First-principles data

compound & space group & theory & calculated QP gap at the G0W0 level [eV] & observed \\
\hline
monazite-type lanthanum orthoarsenate & - & G0W0@r²SCAN & 7.37 & - \\
SnAs$_{2}$O$_{7}$ & No. 15 & G0W0@r²SCAN & 5.81 & - \\
PbBiTcO$_{7}$ & No. 147 & G0W0@r²SCAN & 3.56 & - \\
Li$_{2}$PbZnO$_{4}$ & No. 82 & G0W0@r²SCAN & 2.84 & - \\
PbS2O6F2 & P-3 & G0W0@r²SCAN & 7.31 & - \\
lithium zinc orthogermanate (Li$_{2}$ZnGeO$_{4}$) & No. 82 & G0W0@r²SCAN & 6.06 & - \\
SbO(AsO4) & C2/c & G0W0@r²SCAN & 4.96 & - \\
SrOsO$_{5}$ & No. 57 & G0W0@r²SCAN & 3.21 & - \\
niobium dioxide bromide (NbO$_{2}$Br) & No. 62 & G0W0@r²SCAN & 3.45 & - \\
strontium niobium oxynitride (SrNbO$_{2}$N) & No. 46 & G0W0@r²SCAN & 2.78 & SrNbO2N (phase not stated): band gap = 1.8 eV \\
AgGaSnS$_{4}$ & No. 82 & G0W0@r²SCAN & 2.75 & - \\